Calculated properties

Within r²SCAN, La2ZnSi (P21/m) is found to have a volume per atom of 26.8 Å³ per atom.
Within r²SCAN, monoclinic HfZr2TiC2N2 (C2/m, monoclinic) is found to have a volume per atom of 11.8 Å³ per atom.
Within GGA-PBEsol, Ag2ClBr (Fmm2) is found to have a volume per atom of 30.0 Å³ per atom.
orthorhombic Ir2Si (Pnma, orthorhombic) was studied in PET-MAD-S 1.6 (machine-learned potential), where its volume per atom equals 13.4 Å³ per atom.